First-principles data

Q: What does r²SCAN+rVV10 give for RbKSn<sub>2</sub>O<sub>3</sub> (No. 166)?
A: The mass density is 4.47 g/cc and the atomization energy per atom is 4.08 eV per atom.

Task: estimate the DFT-HSE06 result for V<sub>2</sub>SiO<sub>4</sub> (No. 51).
Answer: computed band gap E<sub>g</sub> 2.67 eV

Task: estimate the HSE06+D3 result for MgSc<sub>2</sub>AlO<sub>5</sub>F (No. 160).
Answer: net spin moment 0.00 μB per atom

Task: estimate the DFT-r2SCAN result for Fe<sub>2</sub>Rh<sub>3</sub>Al (No. 164).
Answer: net spin moment 1.49 μB per atom

Q: What does DFT-HSE06 give for BeCO<sub>3</sub> (beryllium carbonate) (No. 91)?
A: The computed smallest direct gap is 8.24 eV.

Q: What does DFT-HSE06 give for CoAlO<sub>3</sub> (No. 161)?
A: The computed band gap E<sub>g</sub> is 3.89 eV.

Task: estimate the r²SCAN+rVV10 result for Ta<sub>4</sub>V<sub>2</sub>Re<sub>4</sub>O<sub>29</sub> (No. 155).
Answer: mean atomic volume 13.1 A^3/atom

Q: What does DFT-r2SCAN give for the orthorhombic platinum monosilicide(101) surface (No. 62)?
A: The workfunction is 5.05 eV.
Experiment gives PtSi (Pnma) a work function of 5.4 eV (300 K).